First-principles data

crystal & space group & system & theory & substitution energy [eV] \\
\hline
Al4N2PAs & P3m1 & Si_As defect, 1-in-4 replacement & MACE-MPA-0 (machine-learned potential) & 0.93 \\